| Formula | Space group | Case | Method | Remark | Result |
|---|---|---|---|---|---|
| the gas-phase dissociative ionization e⁻ + Mo(NtBu)(NH2)2 → Mo(NtBu)(NH2)⁺ + NH2 + 2 e⁻ | - | - | PBE0-D3(BJ)//ωB97X-D3(BJ) | not checked against measurements; a ground state's spin is unsure | thermochemical threshold energy at 0 K 9.73 eV |
| amorphous SiO2 between Ru(0001) electrodes with 1.1 more O per nm² | - | Si atom (bonded to 4 O at 1.63 to 1.64 Å; 5.4 Å into the amorphous SiO2 from the electrode's outer plane) in a stack | PBEsol ΔSCF on r2SCAN geometries | atoms' shifts narrowly missed their lab check; one small model of the interface; the oxide's binding energies are probably too high | core-level Si 2p binding energy (from the Fermi level, calibrated to one measured line) 103.60 eV |
| gaseous Ru(CO)2(NH3) | - | name: amminedicarbonylruthenium | binary-encounter-Bethe (BEB) theory on Hartree-Fock orbitals with an ωB97M-V threshold | not checked against measurements; Hartree-Fock's electronic state may differ from DFT's | peak total electron-impact ionization cross section 15.2 Å²; electron energy at the peak of the ionization cross section 82 eV |
| IrAl | Pm-3m | free-standing 1.12 nm thick (111) film, 13 atomic layers, both faces Al-terminated, 300 K, current along [1-21] | PBEsol on rescaled r2SCAN geometries | not checked against measurements | ballistic conductance per width (Fermi level shifted by -0.2 eV) 9.61 G₀/nm; ballistic conductance per width (Fermi level shifted by -0.1 eV) 8.86 G₀/nm; ballistic conductance per width (Fermi level shifted by +0.1 eV) 7.30 G₀/nm; ballistic conductance per width (Fermi level shifted by +0.2 eV) 7.14 G₀/nm |